Simulation summary

Task: estimate the PBEsol + Boltzmann transport with a constant relaxation time result for P1 Sn1 Sr1 [P4/nmm] (r2SCAN-relaxed structure) (remark: the same calculation in r2SCAN missed its lab check on Hall coefficients for a constant mean free path; without dispersion, so weakly bound layers or chains may lie too far apart; so anisotropic that a polycrystal's value can lie far from the mean).
Answer: normal Hall coefficient at 295 K (low field along a, negative for n-type conduction) -6.61 ×10⁻¹⁰ m³/C, ordinary part of the weak-field Hall coefficient at 295 K for H//c (RH < 0 if electron-like) -2.89 ×10⁻¹⁰ m³/C and ordinary ⟨RH⟩ (295 K, B → 0, orientation average) -5.37 ×10⁻¹⁰ m³/C

Q: What does r2SCAN give for the (Hᵢ–V_N) defect complex in Al1 N1 (defect charge of 0)?
A: The net atomic charge from Bader analysis for one N atom 3.2 Å from the center of the defect is -2.40 e, the mean QTAIM charge q(N) of 2 atoms 3.3 Å from the centre of the defect is -2.40 e, the net atomic charge from Bader analysis for one N atom 3.5 Å from the center of the defect is -2.39 e and the mean QTAIM charge q(Al) of 2 atoms 3.6 Å from the centre of the defect is 2.40 e.

Q: What does PBE0-D3(BJ) give for the gas-phase reaction TeMe2 + NH3 → TeMe(NH2) + CH4 (remark: not checked against measurements; the barrier from the reactants' complex may be much higher)?
A: The one-step activation enthalpy at 298 K relative to the separated reactants is 261.4 kJ/mol and the entropy change from separated reactants to the transition state of one step (298 K, 1 bar) is -146 J/(mol K).

Task: estimate the optB88-vdW//rev-vdW-DF2 result for the surface reaction CHC_ads → CH_ads + C_ads over Co(0001) (remark: the same calculation in rev-vdW-DF2 missed its lab check).
Answer: activation energy from the adsorbed reactant 1.36 eV

Task: estimate the ωB97M-V//ωB97X-D3(BJ) result for the gas-phase dissociative electron attachment e⁻ + AlH3(NHMe2) → AlH2(NHMe2)⁻ + H (remark: not checked against measurements).
Answer: thermochemical threshold at 0 K 3.44 eV

Q: What does RPBE give for Al_3/θ-TaN(0001):NH (1 ML, on the next N sites) (lowest-energy structure found, unreacted with the surface) (remark: the same calculation in r2SCAN+rVV10 missed its lab check; an idealized termination)?
A: The cluster binding energy per atom vs. separated adatoms on the surface (positive = bound) is -0.36 eV, the energy required to detach a single atom from the cluster onto the bare surface as an isolated adatom is -0.41 eV, the formation energy per atom relative to the bulk metal is 0.55 eV and the Eb/n relative to isolated gas-phase atoms (positive = bound) is 2.60 eV.

Task: estimate the LAK on r²SCAN geometries result for an O atom (bonded to 3 Ga; 3.80 Å from the defect) at interstitial H (charge -1; as a hydroxyl; nearest metals Ga at 2.4 Å, Ga at 2.4 Å, Ga at 2.5 Å, Ga at 2.8 Å and Ga at 3.2 Å) in amorphous Ga2O3 (remark: such values missed their lab check; a learned potential made the glass; metals trap two of the electrons, and in HSE06 such forms are almost never as stable as charge +1; includes a lasting rearrangement of the glass).
Answer: ¹⁷O NMR quadrupolar coupling parameter C_Q 5.05 MHz

Task: estimate the transition-state theory on ωB97M(2)//PBE0-D3(BJ) result for the gas-phase reaction W(OMe)6 + H2O → W(OH)(OMe)5 + MeOH (remark: not checked against measurements; the barrier from the reactants' complex may be much higher).
Answer: log10 of the pseudo-first-order rate coefficient (s⁻¹) at 200 °C under 100 Pa of the co-reactant -5.7, log10 of the pseudo-first-order rate coefficient (s⁻¹) at 300 °C under 100 Pa of the co-reactant -4.5 and log10 of the pseudo-first-order rate coefficient (s⁻¹) at 400 °C under 100 Pa of the co-reactant -3.6

Task: estimate the ωB97X-D3(BJ) result for the gas-phase ligand exchange Pt(MeCp)(CH3)3 + Al(CH3)3 → Pt(CH3)4 + Al(MeCp)(CH3)2.
Answer: newly formed Pt–C bond distance in product 1 2.10 Å, first-product Mayer bond order for the newly created Pt–C bond 0.80, Hirshfeld charge q(Pt) in the first product 0.54 e, interatomic distance R(Al-C) of the newly created bond in the second product 2.25 Å, BO_Mayer(Al–C) of the new bond in product 2 1.84 and Hirshfeld (stockholder) charge on the second product's Al atom 0.49 e

Task: estimate the RPBE ΔSCF on r²SCAN+rVV10 geometries result for a surface Cu atom (bonded to 9 Cu, and to S of the adsorbate; 0.1 Å above the adsorbate-free surface's top heavy atom; one of 4 alike) beside reacted Me2S2 (split into 2 × CH3S (on Cu)) on clean Cu(111) (at a coverage of 1.14/nm²) (remark: its lab check passed, but had no case like this; other products may be lower).
Answer: BE(Cu 2p3/2) relative to the Fermi edge with single-line experimental calibration 932.78 eV and Cu 2p3/2 relative binding energy (substrate line set to zero) -0.03 eV

Q: What does r²SCAN on HSE06 geometries give for the (Hᵢ–V_O) defect complex in N2 O1 Si2 [Cmc2₁] (charge -2, spin 1/2, about C1 symmetry, nucleus: N with 3 Si at 1.68 to 1.89 Å, 1.89 Å from the atom with the most spin) (remark: in a test radical the isotropic part was over 25% off the all-electron value)?
A: The ¹⁴N Fermi contact hyperfine constant is 27.1 MHz and the axial part b of the ¹⁴N hyperfine interaction (A∥ = a_iso + 2b) is 1.91 MHz.

Task: estimate the transition-state theory with Eckart tunneling on PW6B95-D3(BJ)//ωB97X-D3(BJ) result for the ligand-exchange pathway from SnCl₄ + BH₃ to SnHCl₃ + BH₂Cl in the gas phase (remark: not checked against measurements; overstated, as the saddle lies below the reactants).
Answer: log₁₀ of the rate coefficient in cm³ molecule⁻¹ s⁻¹ at 100 °C in the high-pressure limit -12.4, log₁₀ of the rate coefficient in cm³ molecule⁻¹ s⁻¹ at 200 °C in the high-pressure limit -12.4, log₁₀ of the rate coefficient in cm³ molecule⁻¹ s⁻¹ at 300 °C in the high-pressure limit -12.4 and log₁₀ of the rate coefficient in cm³ molecule⁻¹ s⁻¹ at 400 °C in the high-pressure limit -12.4

Task: estimate the r²SCAN-D4//ωB97X-D3(BJ) result for gaseous HfOBr (name: bromooxohafnium) (remark: not checked against measurements).
Answer: IP_vert 7.75 eV, IP_ad 7.62 eV, E(neutral) − E(anion) with both at the neutral equilibrium geometry 1.63 eV, adiabatic electron affinity 1.67 eV and first VDE of the corresponding monoanion 1.79 eV

Task: estimate the HSE06-D3(BJ)//r²SCAN+rVV10 result for the reaction B2H6 → B2H5* + H* (opening one of the surface's Si-Si bonds) on hydrogen-terminated silicon (110) surface with one H atom on each topmost Si (1.25 nm² supercell) (remark: r2SCAN+rVV10 missed its lab check on barriers).
Answer: activation barrier relative to the adsorbed state 2.78 eV and apparent activation energy relative to the separated reactants 2.55 eV

Task: estimate the ωB97M-V//ωB97X-D3(BJ) result for gaseous PClBr2 (name: dibromochlorophosphine).
Answer: cation relaxation energy (E_relaxed − E_neutral geometry) -0.55 eV and anion relaxation energy (E_relaxed − E_neutral geometry) -1.46 eV

Q: What does r²SCAN + T-matrix and Boltzmann transport give for As on In's site in ZnInGaO4 [R3m] (ordered model, charge +2, no free-carrier scattering, 1e20 defects/cm³, 300 K, relaxation-time approximation) (remark: this method missed its lab check on dopants that give free carriers; the defect's scattering is probably a little low; the real, disordered material conducts heat much less well)?
A: The phonon frequency at 50% thermal conductivity accumulation is 1.5 THz and the phonon mean free path at 50% cumulative thermal conductivity is 240 nm.

Q: What does RPBE//r²SCAN+rVV10 give for the reaction CH3* + H* → CH4(g) (recombinative desorption) at the two atoms of the upper terrace's last dimer (Si-CH3 and Ge-H) on otherwise H-covered Si(001)-2×1 with rebonded SB steps (4.73 nm² cell) (remark: r2SCAN+rVV10 missed its lab check on barriers)?
A: The activation energy Ea is 2.34 eV and the ΔE‡_rev (adsorbed products) is 1.24 eV.

Task: estimate the HSE06 on r²SCAN+rVV10 geometries result for vacancy-compensated Ga-doped Pca2₁ Hf₀.₅Zr₀.₅O₂, Ga on 6.25% of cation sites and vacancies on 1.56% of O sites ((111) thin film, -1% epitaxial strain, one Hf₁₅Zr₁₅Ga₂O₆₃ SQS supercell, lowest unconstrained path found for ferroelectric switching of 32 f.u.).
Answer: computed E_gap (at the transition state) 5.13 eV

Task: estimate the HSE06 result for V_O defect in amorphous In-Ga-Zn oxide, In/Ga/Zn = 5/1/3 (Δμ = 0 relative to ½O₂, EF = CBM, sample 5 with 168 atoms) (remark: a learned potential made the glass; not checked against measurements).
Answer: formation energy of the energetically most favourable site, charge +2 1.48 eV

Task: estimate the PBE0-D3(BJ) result for the gas-phase reaction B(NH2)(NMe2)2 → B(NMe2)2 + NH2 (remark: not checked against measurements).
Answer: BDE_298 499.0 kJ/mol and ΔrS(298 K, 1 bar) 172 J/(mol K)

Task: estimate the PBEsol ΔSCF on r²SCAN+rVV10 geometries result for a Mo atom (in ClMoO2; bonded to 2 O and Cl, and to 3 O of the surface) of the adsorbed product of the step O-H* + MoO2Cl2 → O-MoO2Cl* + HCl on hydroxylated m-HfO₂(001) slab with 7.6 bridge-bonded OH per nm² of surface (at a coverage of 0.95/nm²) (remark: its lab check passed, but had no case like this; its calibration, in a metal, may not carry over; the product may have lower forms; less sure, as electrons probably drifted into a level that the hole pulls down; functionals disagree widely; less sure for a transition metal in a compound).
Answer: Mo 3d5/2 XPS binding energy referred to the vacuum level of the surface before adsorption and calibrated to a single measured peak 237.02 eV

Task: estimate the RPBE//rev-vdW-DF2 result for the reaction Ru(dmbd)(CO)3(g) + 1/2 (CH3)3CNH2(g) → Ru(s) + 3/2 dmbd(g) + 3/2 CO2(g) + 1/2 HCN(g) (dmbd: 2,3-dimethylbutadiene) (remark: this method missed its lab check, putting depositions too far uphill).
Answer: reaction energy (electronic) 0.54 eV, Gibbs free energy of reaction at 200 °C and 1 bar partial pressure of each gas -0.83 eV, Gibbs free energy of reaction at 300 °C and 1 bar partial pressure of each gas -1.10 eV and Gibbs free energy of reaction at 400 °C and 1 bar partial pressure of each gas -1.36 eV

Task: estimate the r2SCAN result for Se_O in alpha-quartz SiO₂ (net magnetization 1 μB (q = +1), 0 μB (q = 0)).
Answer: configuration-coordinate difference ΔQ between the q = +1 and q = 0 equilibrium geometries 1.77 amu^½ Å and max. atomic displacement, +1/0 0.13 Å

Q: What does optB88-vdW//rev-vdW-DF2 give for BC_ads on molybdenum (110) (remark: the same calculation in rev-vdW-DF2 missed its lab check)?
A: The formation energy taking BH₃(g), CH₄(g) and H₂(g) as reference states is -0.41 eV.

Task: estimate the ωB97M-V/C-PCM//B3LYP-D4 result for hydrolysis of the Si–Ge bond in the SiGe cluster model SiH(GeH₃)(SiH₃)-GeH₃ by H2O in aqueous solution (+3 explicit H2O, pure H2O, associative) (remark: this method missed its lab check; the change with temperature is unreliable; rough, as its top isn't a saddle; ωB97M-V's barriers for Ge and SiGe are far above those from measured etch rates).
Answer: log10 of the pseudo-first-order Eyring rate constant per bond in s⁻¹ at 80 °C in pure water -8.5 and log10 of the pseudo-first-order Eyring rate constant per bond in s⁻¹ at 160 °C in pure water -6.0

Q: What does one-shot HSE06 on r²SCAN+rVV10 orbitals and geometries give for a substrate-free Hf₀.₅Zr₀.₅O₂ film 12 cation layers thick, cut parallel to the (011) plane of the monoclinic P21/c crystal (layered order with Hf and Zr each on every other plane, no surface passivation) (remark: not checked against measurements; the k-mesh can miss a band edge)?
A: The mean IE of the two faces is 7.04 eV, the electron affinity averaged over both surfaces is 1.65 eV and the computed E_gap (counting any surface states) is 5.39 eV.

Q: What does r²SCAN+rVV10 give for HfCp(NMe2)3 adsorbed on W(110), with half a layer of O in threefold hollows (2×1) (coverage 0.88 per nm², intact) (remark: at best metastable, as a reacted form is lower in r2SCAN+rVV10)?
A: The net charge of the adsorbed species by Bader partitioning is 0.27 e and the ΔΦ_ads is -1.62 eV.

Q: What does ωB97M-V//ωB97X-D3(BJ) give for the gas-phase ion-pair formation e⁻ + Pd(allyl)(NH2) → Pd(NH2)⁻ + allyl⁺ + e⁻ (remark: not checked against measurements)?
A: The thermochemical threshold at 0 K is 9.50 eV.

Task: estimate the transition-state theory on HSE06-D3(BJ)//r²SCAN+rVV10 result for the etch step (*C)3SiF + H(g) → (*C)2SiHF + *C• (H• breaking the Si-C back bond, from the Si side) on 4H-SiC(0001) slab whose top-layer Si atoms are each capped with a single F (0.98 nm² surface cell) (remark: this method missed its lab check on barriers; a higher saddle may lie on the way; a lower path may exist; on the hexagonally stacked one of this polytype's two terraces; semilocal DFT tends to lower or remove radicals' barriers).
Answer: base-10 logarithm of the reaction rate in s⁻¹ per unoccupied site, starting from the gaseous reactant at 1 Torr and 25 °C -15.4, base-10 logarithm of the reaction rate in s⁻¹ per unoccupied site, starting from the gaseous reactant at 1 Torr and 250 °C -6.7 and base-10 logarithm of the reaction rate in s⁻¹ per unoccupied site, starting from the gaseous reactant at 1 Torr and 600 °C -2.1

Q: What does ωB97M-V/C-PCM//B3LYP-D4 give for the cleavage of the Hf–O bond of the hafnium silicate cluster model HfF₃-OSi(OH)₃ by HF₂⁻ in water (1 M etchant, 3 more waters treated explicitly, bond from the metal to the incoming group forms first) (remark: this method missed its lab check; includes the metal's uptake of water; the metal may hold too few waters; forms with a further bridge, which can be much lower, were left out)?
A: The G(product complex) − G(separated reactants) at 25 °C is -181.2 kJ/mol.

Task: estimate the ωB97M-V//ωB97X-D3(BJ) result for gaseous Rh(CO)(PH3) (name: carbonyl(phosphine)rhodium).
Answer: Rh 4d character of the orbital vacated on vertical ionization 58 %, Rh 5s character of the orbital vacated on vertical ionization 33 %, P 3p character of the orbital vacated on vertical ionization 4 % and r_rms of the orbital vacated on vertical ionisation 1.5 Å

Task: estimate the ωB97M-V//ωB97X-D3(BJ) result for the gas-phase dissociative ionization e⁻ + SeCl(NEtMe) → Se(NEtMe)⁺ + Cl + 2 e⁻ (remark: not checked against measurements).
Answer: thermochemical threshold at 0 K 10.18 eV